formula & space group & system & theory & result \\
\hline
Mn2Co21B6 & Fm-3m & Zn substituting for Co (3-fold site), 1 in 21 & GGA-PBEsol & density of electronic states g(E) within roughly 0.4 eV on either side of the Fermi level 1.127 states/eV per atom; spin polarisation near the Fermi level -20.47 %; total magnetization of the cell 23.91 μB; max. atomic spin moment m$_s$ 2.719 μB \\
wolframite-type magnesium molybdate & - & substitutional Fe on the Mo site, 1 out of 4 & r2SCAN+rVV10 & substitution energy E$_{sub}$ 6.4 eV \\